Task: estimate the r2SCAN meta-GGA result for an O atom (bonded to 2 In and 2 Ga at 1.90 to 2.27 Å) in amorphous In-Ga oxide (In:Ga = 1:5) (defect-free, quenched sample 6) (remark: such values missed their lab check; a learned potential made the glass).
Answer: C_Q(¹⁷O) -3.79 MHz and electric-field-gradient (EFG) asymmetry η 0.75

Q: What does HSE06 hybrid DFT give for the Ru_Ga defect in CuAu-I ordered In0.5Ga0.5As [P-4m2] (total magnetization (μB): 0 for q = +1, 1 for q = 0) (remark: such barriers missed their lab check, and real ones can be far lower)?
A: The classical electron capture barrier at charge +1 from the configuration coordinate diagram is 0.00 eV, the Marcus-theory energy barrier to electron capture, initial charge +1 is 0.00 eV, the classical barrier for hole capture at charge state 0 (configuration-coordinate diagram) is 0.09 eV and the Marcus barrier for valence-band hole capture by the 0 charge state is 0.09 eV.

Task: estimate the LC-ωPBE-D3(BJ)/SMD//B3LYP-D4 result for aqueous-phase Si–N bond breaking by H3PO4 in silicon nitride modeled by the Si(NHSiH3)(NH2)2-NH2 cluster (plus 3 explicit H2O, etchant conc. 1 M, proceeding associatively) (remark: this method missed its lab check).
Answer: relative Gibbs energy of intermediate 4 (adduct, 25 °C, separated reactants taken as zero) -63.1 kJ/mol and G(fifth intermediate, adduct) − G(separated reactants) at 25 °C -115.2 kJ/mol

Q: What does r2SCAN meta-GGA give for a Ga atom (bonded to 4 O; 3.68 Å from the defect) at an O vacancy holding one H (charge -1; as H on metal; the missing O was bonded to 2 In and 2 Ga; nearest metals In at 1.8 Å, Ga at 2.0 Å, In at 2.1 Å, Ga at 2.5 Å and Ga at 3.7 Å) in amorphous In-Ga oxide (In:Ga = 1:2) (remark: such values missed their lab check; a learned potential made the glass; metals trap two of the electrons, and in HSE06 such forms are almost never as stable as charge +1)?
A: The ⁷¹Ga quadrupolar coupling constant C_Q is 11.2 MHz and the electric-field-gradient (EFG) asymmetry η is 0.57.

Q: What does r²SCAN with HSE06 band edges give for the Na_In defect in ordered In0.5Al0.5P [P-4m2] (remark: not converged with the cell's size)?
A: The (+1/-1) charge transition level above the VBM is 0.40 eV and the (+1/-1) charge transition level below the CBM is 1.87 eV.

Q: What does LAK on r²SCAN geometries give for an In atom (bonded to 6 O; 3.30 Å from the defect) at an O vacancy (charge +2; the missing O was bonded to 3 Ga; nearest metals Ga at 2.2 Å, Ga at 2.5 Å, Ga at 2.6 Å, Ga at 2.8 Å and Ga at 3.1 Å) in amorphous In-Ga mixed oxide with a molar In-to-Ga ratio of 2:1 (remark: such values missed their lab check, which had only other elements; a learned potential made the glass; the structure isn't a minimum in HSE06; the sign means little, as η is near 1)?
A: The C_Q (e²qQ/h) of ¹¹⁵In is 155 MHz.

Task: estimate the HSE06-D3(BJ)//r²SCAN+rVV10 result for the reaction O-H* + ZnEt2 → O-ZnEt* + C2H6 (first ligand exchange) on amorphous Al2O3 surface with an OH density of 7.2 nm⁻² (1.11 nm² slab cell) (remark: not checked against measurements; one patch of a glass that a learned potential made).
Answer: reactant adsorption energy (negative if bound) -1.14 eV, reaction energy from separated reactants to separated products -1.99 eV, energy of reaction from isolated reactants to isolated products, at the best site identified -2.12 eV, ΔE_rxn from the separated reactants to the adsorbed products, prior to desorption -2.35 eV and energy cost of desorbing the gaseous product from the surface 0.37 eV

Task: estimate the r²SCAN on HSE06 geometries result for a nearest-neighbor H_i–Mg_C pair in C (carbon) [Fd-3m] (charge +1, spin 1, about C3v symmetry, nucleus: Mg with 1 H at 1.58 Å and 10 C at 1.82 to 2.59 Å, part of the defect, 1.82 Å from the atom with the most spin) (remark: the isotropic part lacks core polarization).
Answer: isotropic HFCC of magnesium-25 11.0 MHz and b(²⁵Mg) = (A∥ − a)/2 2.98 MHz

Q: What does LAK with a full core hole on r²SCAN geometries give for an O atom (neighbours Zn at 1.94 Å (which has 4 O), In at 2.04 Å (5 O), In at 2.05 Å (5 O); 3.08 Å from the defect) at an O vacancy (charge 0; the missing O was bonded to 2 In and 1 Zn; nearest metals Zn at 1.7 Å, In at 1.9 Å, In at 2.1 Å, In at 3.3 Å and Zn at 3.5 Å) in amorphous In-Ga-Zn oxide (In:Ga:Zn = 2:1:3) (remark: such values missed their lab check; a learned potential made the glass; it may ionize in a larger cell)?
A: The O K-edge XANES onset shift (same atom, with defect minus without) is -0.06 eV and the O K-edge absorption centroid shift relative to the same atom without the defect is 0.05 eV.

Q: What does HISS give for Pd on Ti's site in rutile TiO2 [P42/mnm] (net spin 2 μB at charge +2 and 1 μB at charge +1) (remark: the same atoms are lower as another defect; depends on the cell's size; such values missed their lab check)?
A: The effective harmonic phonon energy of the q = +2 potential energy curve in the +2/+1 configuration coordinate diagram is 34 meV, the ΔE_rel at q = +1, initial geometry q = +2 is 1.17 eV, the Huang-Rhys parameter for charge state +1, from the relaxed geometry of charge state +2 is 29, the effective harmonic phonon energy of the q = +1 potential energy curve in the +2/+1 configuration coordinate diagram is 35 meV and the emission linewidth at 0 K for electron capture by the +2 charge state is 0.52 eV.

Q: What does harmonic transition-state theory on RPBE//rev-vdW-DF2 give for the reaction Cu(hfac)(cod)* → Cu(cod)* + hfac* on Al-terminated θ-CuAl2(001) precovered with 1.6 hfac per nm² (1.83 nm² cell, cod: 1,5-cyclooctadiene, hfac: hexafluoroacetylacetonate) (remark: the surface itself rearranges; the layer rearranges into a higher form than its reference, and a lower one may exist; an adsorbed state may be short-lived; it may split as it lands; the barrier may be far too high, as the path may not begin at the reactant's lowest pose; may be too fast, as any rise to the separated fragments isn't counted; the reactant is unbound in this method, so this means little)?
A: The decadic logarithm of the forward rate coefficient in s⁻¹ at 200 °C is 5.1, the decadic logarithm of the forward rate coefficient in s⁻¹ at 300 °C is 6.6 and the decadic logarithm of the forward rate coefficient in s⁻¹ at 400 °C is 7.6.

Q: What does ωB97M-V/SMD//B3LYP-D4 give for water-induced Hf–N bond breaking at an oxidized hafnium nitride surface under aqueous conditions (cluster model: Hf(OH)3-NHHf(OH)3) (3 extra explicit H2O, pure water, hydrolysis reaction) (remark: this method missed its lab check; the metal has fewer neighbors than in many solids, so may react far more easily than its film; the metal may hold too few waters; ωB97M-V's barriers on metals are below measured ones; forms with a further bridge, which can be much lower, were left out)?
A: The gas-phase ΔE_el part of the activation Gibbs energy at 25 °C is 76.9 kJ/mol, the continuum solvation contribution to the Gibbs energy of activation at 25 °C is -20.7 kJ/mol, the ΔZPE‡ at 25 °C is 4.8 kJ/mol, the thermal enthalpy contribution to the Gibbs free energy of activation at 25 °C is -5.3 kJ/mol and the entropic barrier −TΔS‡ at 25 °C is 13.0 kJ/mol.

Task: estimate the r²SCAN-D4/SMD//B3LYP-D4 result for the breaking of the Hf-O bond by H3PO4(aq) in hafnium silicate modeled as the cluster Hf(OSiH3)2(OH)-OSiH3 (3 additional explicit water molecules, 1 M etchant, alternative to the lowest pathway found, incoming group binds to the metal first) (remark: this method missed its lab check; rough, as a constrained structure stands in for a saddle; the metal has fewer neighbors than in many solids, so may react far more easily than its film; the metal may hold too few waters; ωB97M-V's barriers on metals are below measured ones; forms with a further bridge, which can be much lower, were left out).
Answer: Gibbs free energy barrier at 25 °C (largest rise from the reactants or any preceding minimum) 56.1 kJ/mol

Q: What does HISS give for O vacancy decorated with 2 F atoms near the amorphous HfO2/amorphous SiO2 interface (depth in a-SiO2 = 1.5 Å, relative to interface 1) (remark: one site in one model; not checked against measurements)?
A: The total energy gain from adding 2 free F atoms, charge state 0 throughout is 11.39 eV, the E_b relative to 2 free F atoms (positive if bound), E_F at the VBM of a-HfO2 is 3.35 eV, the passivation energy gain relative to 2 free F atoms (positive = bound), for a midgap Fermi level in a-HfO2 is 9.71 eV and the binding energy of 2 F relative to free atoms (positive = bound), with the Fermi level at the conduction band minimum of amorphous HfO2 is 11.39 eV.

Q: What does PBEsol (partly with r²SCAN force constants) + T-matrix give for the Al_C defect in 4H-carborundum (4H, h-site C, charge +4, 1 unpaired electron, Al relaxed away from the site, interstitial-plus-vacancy-like) (remark: not checked against measurements; the defect's scattering is probably a little low; a charged defect's resonance can depend on the cell's size; leaves out scattering by the defect's spin or reorientation; rough, as its electronic state depends on the k-points; sensitive to a small gap between the defect's levels)?
A: The lowest phonon scattering resonance frequency (sharp or broad) from phase-shift analysis is 4.6 THz.

Task: estimate the r²SCAN+rVV10 result for RuO4 on alpha-cristobalite SiO2(101) bearing 4.9 surface F per nm² (molecular adsorbate, areal density 0.61 nm⁻²).
Answer: net atoms-in-molecules (Bader) charge on the adsorbate 0.00 e and adsorbate-induced shift of the vacuum level -0.06 eV

Task: estimate the r2SCAN meta-GGA result for an In atom (bonded to 5 O; 3.11 Å from the defect) at an O vacancy holding one H (charge +1; as H on metal; the missing O was bonded to 3 In and 1 Ga; nearest metals In at 2.5 Å, In at 2.5 Å, In at 2.7 Å, Ga at 2.7 Å and In at 3.0 Å) in amorphous In-Ga mixed oxide with a molar In-to-Ga ratio of 1:1 (remark: not checked against measurements; a learned potential made the glass; includes a lasting rearrangement of the glass; without the cell's charged background, about 0.2 eV higher per unit of positive charge; with the core hole its sign may differ).
Answer: In 1s binding energy shift in the initial-state approximation, relative to the In mean in the pristine film 0.54 eV and initial-state In 1s core-level binding energy shift relative to the same atom in the defect-free structure 0.17 eV

Task: estimate the DFT-LDA result for zinc- and germanium-codoped wurtzite GaN, with 25% and 25% of cation sites occupied, respectively (unstressed, disorder represented by a single Ga24Zn12Ge12N48 quasirandom cell) (remark: the same calculation in r2SCAN+rVV10 missed its lab check).
Answer: high-frequency dielectric constant perpendicular to the c axis 6.19 and electronic dielectric constant along [0001] 6.41

Q: What does DD-PBE0 on HSE06 geometries give for a nearest-neighbor V_B–C_B pair in BN (boron nitride) [F-43m] (charge 0, spin 1, about Cs symmetry, nucleus: N with 3 B at 1.51 to 1.52 Å, with the most spin)?
A: The ¹⁴N isotropic hyperfine coupling constant is 24.7 MHz, the axial part b of the ¹⁴N hyperfine interaction (A∥ = a_iso + 2b) is 14.4 MHz, the ¹⁴N nuclear quadrupole coupling constant is 1.62 MHz and the net spin within the atom's Voronoi cell is 0.541 electrons.

Q: What does HSE06 hybrid DFT give for a nearest-neighbor V_O–Sr_Hf pair in ordered Hf0.5Zr0.5O2 [Pc] (polar orthorhombic, layer-by-layer Hf/Zr ordering on (001), defect charge +1, total spin 1/2, O site (nearest neighbors: 2 Hf + 1 Zr, avg. 2.11 Å), defect point group ≈ C1) (remark: this charge is never the stable one)?
A: The integrated spin density summed over all Hf sites is -0.01 electrons, the integrated spin density summed over all O sites is 1.03 electrons, the integrated spin density summed over all Sr sites is 0.01 electrons and the integrated spin density summed over all Zr sites is -0.02 electrons.

Task: estimate the r²SCAN+rVV10//rev-vdW-DF2 result for the reaction Si3H8* → SiH3SiH2SiH2* + H* on Si-terminated tetragonal WSi2(112) precovered with 8.0 Cl per nm² (1.24 nm² cell) (remark: the same calculation in rev-vdW-DF2 missed its lab check on clean surfaces' barriers; the surface itself rearranges; the layer rearranges into a lower form than its reference; the layer has a lower arrangement that the search missed; counts from the reactant's rearranged layer; the top may be too high, as its layer is in a higher form than the reactant's; may include a further rebuilding of the surface).
Answer: forward barrier E_a,fwd, referenced to the adsorbed reactant 0.82 eV

Q: What does RPBE on rescaled r²SCAN geometries give for the substitutional-interstitial Zn-H pair (Zn on the Cu site) in Cu (copper) [Fm-3m] (cell with 108 lattice sites, defect–defect distance 3.10 Å, 3 bridging host atoms, H 6-fold coordinated to Cu) (remark: not checked against measurements)?
A: The binding energy of the complex (positive if association is favoured) is 0.005 eV.

Task: estimate the r2SCAN meta-GGA result for a Zn atom (bonded to 4 O; 3.64 Å from the defect) at interstitial H (charge -1; as H on metal; nearest metals In at 1.9 Å, In at 2.0 Å, Zn at 2.5 Å, In at 3.0 Å and In at 3.6 Å) in amorphous mixed oxide of indium, gallium and zinc in the atomic proportions 10:1:1 (remark: not checked against measurements; a learned potential made the glass; usually not the lowest form at this charge; without the cell's charged background, about 0.2 eV higher per unit of positive charge; with the core hole its sign may differ).
Answer: Zn 1s binding energy shift in the initial-state approximation, relative to the Zn mean in the pristine film 0.19 eV and initial-state Zn 1s core-level binding energy shift relative to the same atom in the defect-free structure -0.13 eV

Task: estimate the r²SCAN+rVV10//rev-vdW-DF2 result for SiHI2 adsorbed on Ru/Si-terminated CsCl-type RuSi(110) precovered with 14.4 Si per nm² (0.97 nm² cell) (remark: the same calculation in rev-vdW-DF2 missed its lab check on clean surfaces).
Answer: formation energy taking HI(g), SiH4(g) and H2(g) as reference states -2.23 eV and adsorption energy penalty vs. the clean surface (positive = weaker binding) 1.41 eV

Q: What does harmonic transition-state theory on rev-vdW-DF2 give for the reaction Ti(N(CH3)2)4* → Ti(N(CH3)2)3* + N(CH3)2* on Si/Ti-terminated Ti5Si3(0001) (remark: this method missed its lab check on barriers; the program warned about an electronic state)?
A: The decadic logarithm of the forward rate coefficient in s⁻¹ at 200 °C is 6.0, the decadic logarithm of the forward rate coefficient in s⁻¹ at 300 °C is 7.0, the decadic logarithm of the forward rate coefficient in s⁻¹ at 400 °C is 7.7, the log10 k_b (s⁻¹ per site, unit coverages) at 300 °C is -4.2 and the base-10 logarithm of the reactive sticking coefficient at 300 °C is 0.0.

Task: estimate the optB86b-vdW on r²SCAN geometries result for the Os_Al defect in NbAl3 (niobium trialuminide) [I4/mmm] (most stable of the symmetry-inequivalent sites, chemical-potential limits from the pure elements or the onset of spontaneous vacancies, other compounds neglected) (remark: not checked against measurements).
Answer: dissolution energy of Os from bulk Os (Nb-rich) 1.01 eV and dissolution energy of Os from bulk Os (Al-rich) 1.57 eV

Task: estimate the rev-vdW-DF2 result for the band of the Zr-F stretch of F bonded to two Zr (mixed with the antisymmetric Zr-F stretch of F bonded to three Zr; the higher in wavenumber of 2 such; 8 modes per cell) on fluorinated monoclinic ZrO2(-111), with 18.0 F per nm² (lateral cell size 1.3 nm²) (remark: not checked against measurements; less sure, as it couples to atoms that were held).
Answer: out-of-plane IR intensity per cell 57 km/mol

Q: What does harmonic transition-state theory on optB88-vdW//rev-vdW-DF2 give for the surface reaction cyclo[CH(SiH)CHCHCHCH]* → cyclo[CH(Si)CHCHCHCH]* + H* over the Si-terminated (210) facet of HfSi (axes b < c < a) (remark: the same calculation in rev-vdW-DF2 missed its lab check on barriers)?
A: The decadic logarithm of the forward rate coefficient in s⁻¹ at 200 °C is 6.4, the decadic logarithm of the forward rate coefficient in s⁻¹ at 300 °C is 7.6, the decadic logarithm of the forward rate coefficient in s⁻¹ at 400 °C is 8.5 and the log10 k_b (s⁻¹ per site, unit coverages) at 300 °C is 11.1.

Task: estimate the rev-vdW-DF2 result for the band of the rock of CH3 bonded to N (the 2nd highest in wavenumber of 4 such; one mode per cell) at the reacting site after the step SiMe3(NMe2) → SiMe3* + NMe2* on pristine Au(111) (lateral cell size 1.2 nm²) (remark: not checked against measurements; the real surface's full reconstruction is left out; the product may have lower forms).
Answer: out-of-plane IR intensity per cell 0.0 km/mol

Q: What does r²SCAN+rVV10//rev-vdW-DF2 give for (CH3)3CNH2 on (111)-oriented iridium with a preadsorbed MeCp density of 1.9 × 10¹⁴ cm⁻² (simulation cell of 1.61 nm² in the surface plane) (remark: the same calculation in rev-vdW-DF2 missed its lab check on clean surfaces; the clean surface's cell may differ in width)?
A: The adsorption energy penalty vs. the clean surface (positive = weaker binding) is 0.31 eV.

Task: estimate the HSE06 hybrid DFT result for N replacing O near the interface of an amorphous Al2O3 layer on amorphous InGaZn4O7 (z = 0.3 Å into a-Al2O3 (z = 0 at interface 1), bonding neighbors: 1 Al, 1 Ga, 2 Zn) (remark: one site in one model; includes a wider rearrangement of the stack; not converged with the cell's size; this method missed its lab check; includes rebonding).
Answer: energy of the vertical +2 → +1 charge transition level measured from the valence band edge of amorphous InGaZn4O7 2.76 eV, Franck-Condon shift in the final state of the +2 → +1 charge transition 1.51 eV and configuration-coordinate difference ΔQ between the +2 and +1 charge states 14.4 amu^½ Å

Q: What does r2SCAN meta-GGA give for a Ga atom (bonded to 5 O at 1.83 to 2.03 Å) in amorphous Ga-Zn oxide (Ga:Zn = 5:1) (defect-free, quenched sample 5) (remark: such values missed their lab check; a learned potential made the glass)?
A: The ⁷¹Ga quadrupolar coupling constant C_Q is 17.8 MHz and the electric-field-gradient (EFG) asymmetry η is 0.57.